Calculated properties

At the r2SCAN+rVV10 level, monoclinic vanadia (C2/m) shows a rate of change of the band gap with pressure of -75.5 meV/GPa, a computed band gap volume deformation potential of 3.60 eV, a computed direct band gap deformation potential ∂E_g,dir/∂ln V of 2.02 eV and a bulk modulus (K) of 47.7 GPa. As measured, V2O5 (Pmmn) has a bulk modulus of 50 GPa.
At the r2SCAN+rVV10 level, triclinic C2H6NI2 (P-1) shows a rate of change of the band gap with pressure of -42.3 meV/GPa, a computed band gap volume deformation potential of 0.55 eV, a computed direct band gap deformation potential ∂E_g,dir/∂ln V of 0.82 eV and a bulk modulus (K) of 12.9 GPa.
According to r2SCAN+U, inverse spinel nickel gallium oxide (P4_122) has a rate of change of the band gap with pressure of 26.9 meV/GPa, a computed band gap volume deformation potential of -5.73 eV, a computed direct band gap deformation potential ∂E_g,dir/∂ln V of -5.91 eV, a logarithmic derivative of the magnetic moment with respect to volume of 0.01 and a bulk modulus (K) of 213 GPa.
At the r2SCAN+rVV10 level, monoclinic CdHg2S3 (Cc) shows a rate of change of the band gap with pressure of 25.9 meV/GPa, a computed band gap volume deformation potential of -1.61 eV, a computed direct band gap deformation potential ∂E_g,dir/∂ln V of -1.61 eV and a bulk modulus (K) of 62.4 GPa.
According to r2SCAN meta-GGA, cubic AuSbF6 (Fm-3m) has a rate of change of the band gap with pressure of -143 meV/GPa, a computed band gap volume deformation potential of 4.58 eV, a computed direct band gap deformation potential ∂E_g,dir/∂ln V of 4.57 eV and a bulk modulus (K) of 32.1 GPa.
At the r2SCAN meta-GGA level, triclinic CoBaS2 (P-1) shows a rate of change of the band gap with pressure of -75.9 meV/GPa, a computed band gap volume deformation potential of 4.04 eV, a computed direct band gap deformation potential ∂E_g,dir/∂ln V of 3.65 eV, a logarithmic derivative of the magnetic moment with respect to volume of 0.49 and a bulk modulus (K) of 53.2 GPa.
According to r2SCAN meta-GGA, orthorhombic AuAsF7 (Imma) has a rate of change of the band gap with pressure of -29.8 meV/GPa, a computed band gap volume deformation potential of 0.15 eV, a computed direct band gap deformation potential ∂E_g,dir/∂ln V of -0.06 eV, a logarithmic derivative of the magnetic moment with respect to volume of -0.16 and a bulk modulus (K) of 5.0 GPa.
At the r2SCAN+U level, distorted trirutile Ta2CrO6 shows a rate of change of the band gap with pressure of -54.9 meV/GPa, a computed band gap volume deformation potential of 9.29 eV, a computed direct band gap deformation potential ∂E_g,dir/∂ln V of 8.10 eV, a logarithmic derivative of the magnetic moment with respect to volume of 0.26 and a bulk modulus (K) of 169 GPa.
According to r2SCAN meta-GGA, rhombohedral Pb8ZnB6O18 (R-3) has a rate of change of the band gap with pressure of -109 meV/GPa, a computed band gap volume deformation potential of 5.20 eV, a computed direct band gap deformation potential ∂E_g,dir/∂ln V of 4.33 eV and a bulk modulus (K) of 47.5 GPa.
According to r2SCAN meta-GGA, Sr2ScGaO5 (Ima2) has a rate of change of the band gap with pressure of 21.1 meV/GPa, a computed band gap volume deformation potential of -2.58 eV, a computed direct band gap deformation potential ∂E_g,dir/∂ln V of -2.59 eV and a bulk modulus (K) of 122 GPa.
According to r2SCAN meta-GGA, NiAlIO6 (P42nm) has a rate of change of the band gap with pressure of 24.1 meV/GPa, a computed band gap volume deformation potential of -4.81 eV, a computed direct band gap deformation potential ∂E_g,dir/∂ln V of -4.94 eV, a logarithmic derivative of the magnetic moment with respect to volume of 0.01 and a bulk modulus (K) of 200 GPa.
According to r2SCAN+rVV10, C10H6N4O5Zn (P-1) has a rate of change of the band gap with pressure of -26.5 meV/GPa, a computed band gap volume deformation potential of 0.59 eV, a computed direct band gap deformation potential ∂E_g,dir/∂ln V of 0.59 eV and a bulk modulus (K) of 22.4 GPa.
At the r2SCAN+rVV10 level, Ba8As4OF2 (I4/mmm) shows a rate of change of the band gap with pressure of -28.9 meV/GPa, a computed band gap volume deformation potential of 1.29 eV, a computed direct band gap deformation potential ∂E_g,dir/∂ln V of 1.29 eV and a bulk modulus (K) of 44.6 GPa.
According to r2SCAN meta-GGA, orthorhombic ZnNa2S2 (Ibam) has a rate of change of the band gap with pressure of 98.8 meV/GPa, a computed band gap volume deformation potential of -3.48 eV, a computed direct band gap deformation potential ∂E_g,dir/∂ln V of -3.48 eV and a bulk modulus (K) of 35.3 GPa.
According to r2SCAN+rVV10, C4H13N3NiO6V2 (P-1) has a rate of change of the band gap with pressure of -109 meV/GPa, a computed band gap volume deformation potential of 1.94 eV, a computed direct band gap deformation potential ∂E_g,dir/∂ln V of 1.94 eV, a logarithmic derivative of the magnetic moment with respect to volume of -0.03 and a bulk modulus (K) of 17.7 GPa.
At the r2SCAN meta-GGA level, BaAlIrO6 (P312) shows a rate of change of the band gap with pressure of 4.3 meV/GPa, a computed band gap volume deformation potential of -0.39 eV, a computed direct band gap deformation potential ∂E_g,dir/∂ln V of -0.44 eV, a logarithmic derivative of the magnetic moment with respect to volume of 0.08 and a bulk modulus (K) of 91.1 GPa.
According to r2SCAN meta-GGA, trigonal thallous tungstate (P-3m1) has a rate of change of the band gap with pressure of -118 meV/GPa, a computed band gap volume deformation potential of 3.24 eV, a computed direct band gap deformation potential ∂E_g,dir/∂ln V of 3.16 eV and a bulk modulus (K) of 27.4 GPa.
According to r2SCAN+rVV10, orthorhombic ordered BaTe0.2Se0.8 (Immm) has a rate of change of the band gap with pressure of -47.5 meV/GPa, a computed band gap volume deformation potential of 1.83 eV, a computed direct band gap deformation potential ∂E_g,dir/∂ln V of 2.22 eV and a bulk modulus (K) of 38.5 GPa.
At the r2SCAN meta-GGA level, monoclinic FeAsSe (P2_1) shows a rate of change of the band gap with pressure of 8.8 meV/GPa, a computed band gap volume deformation potential of -1.18 eV, a computed direct band gap deformation potential ∂E_g,dir/∂ln V of -0.93 eV and a bulk modulus (K) of 133 GPa.
At the r2SCAN+rVV10 level, Zn2GeTe4 (I-42m) shows a rate of change of the band gap with pressure of -77.8 meV/GPa, a computed band gap volume deformation potential of 2.68 eV and a bulk modulus (K) of 34.4 GPa.
According to r2SCAN+rVV10, Cs2LiEuBr6 (Fm-3m) has a rate of change of the band gap with pressure of 21.9 meV/GPa, a computed band gap volume deformation potential of -0.47 eV, a computed direct band gap deformation potential ∂E_g,dir/∂ln V of -0.47 eV, a logarithmic derivative of the magnetic moment with respect to volume of 0.08 and a bulk modulus (K) of 21.5 GPa.
According to r2SCAN meta-GGA, monoclinic BaP3 (C2/m) has a rate of change of the band gap with pressure of -49.7 meV/GPa, a computed band gap volume deformation potential of 2.23 eV, a computed direct band gap deformation potential ∂E_g,dir/∂ln V of 1.90 eV and a bulk modulus (K) of 44.9 GPa.
According to r2SCAN+rVV10, triclinic C8H14O4 (P1) has a rate of change of the band gap with pressure of -57.5 meV/GPa, a computed band gap volume deformation potential of 0.68 eV, a computed direct band gap deformation potential ∂E_g,dir/∂ln V of 0.43 eV and a bulk modulus (K) of 11.9 GPa.
At the r2SCAN+rVV10 level, tetragonal In2BaTe4 (P4/nbm) shows a rate of change of the band gap with pressure of -62.1 meV/GPa, a computed band gap volume deformation potential of 1.48 eV, a computed direct band gap deformation potential ∂E_g,dir/∂ln V of 1.59 eV and a bulk modulus (K) of 23.8 GPa.
At the r2SCAN+rVV10 level, monoclinic C4H14N2O6S2Zn (C2/c) shows a rate of change of the band gap with pressure of 74.6 meV/GPa, a computed band gap volume deformation potential of -1.60 eV, a computed direct band gap deformation potential ∂E_g,dir/∂ln V of -1.85 eV and a bulk modulus (K) of 21.5 GPa.
According to r2SCAN+rVV10, Rb2PdSe2 (Immm) has a rate of change of the band gap with pressure of 7.2 meV/GPa, a computed band gap volume deformation potential of -0.23 eV, a computed direct band gap deformation potential ∂E_g,dir/∂ln V of -0.91 eV and a bulk modulus (K) of 31.8 GPa.
At the r2SCAN meta-GGA level, Cu3VTe3Se (R3m) shows a rate of change of the band gap with pressure of -9.5 meV/GPa, a computed band gap volume deformation potential of 0.34 eV, a computed direct band gap deformation potential ∂E_g,dir/∂ln V of -0.07 eV and a bulk modulus (K) of 35.5 GPa.
According to r2SCAN+rVV10, triclinic C12H18N8O6 (P-1) has a rate of change of the band gap with pressure of -79.4 meV/GPa, a computed band gap volume deformation potential of 1.16 eV, a computed direct band gap deformation potential ∂E_g,dir/∂ln V of 1.03 eV and a bulk modulus (K) of 14.6 GPa.
According to r2SCAN+U, NiRhNbO6 (P42nm) has a rate of change of the band gap with pressure of -12.9 meV/GPa, a computed band gap volume deformation potential of 2.52 eV, a computed direct band gap deformation potential ∂E_g,dir/∂ln V of 2.12 eV, a logarithmic derivative of the magnetic moment with respect to volume of 0.76 and a bulk modulus (K) of 195 GPa.
At the r2SCAN+rVV10 level, CaYAgTeSe2 (Cmcm) shows a rate of change of the band gap with pressure of 3.4 meV/GPa, a computed band gap volume deformation potential of -0.15 eV, a computed direct band gap deformation potential ∂E_g,dir/∂ln V of -0.18 eV and a bulk modulus (K) of 43.3 GPa.
At the r2SCAN meta-GGA level, orthorhombic Er2SrO4 (Pnma) (remark: 4f levels left out) shows a rate of change of the band gap with pressure of -3.9 meV/GPa, a computed band gap volume deformation potential of 0.50 eV, a computed direct band gap deformation potential ∂E_g,dir/∂ln V of 0.50 eV and a bulk modulus (K) of 128 GPa.
According to r2SCAN+rVV10, β-bismuth(I) iodide (C2/m) has a rate of change of the band gap with pressure of -45.0 meV/GPa, a computed band gap volume deformation potential of 0.71 eV, a computed direct band gap deformation potential ∂E_g,dir/∂ln V of 0.55 eV and a bulk modulus (K) of 15.8 GPa.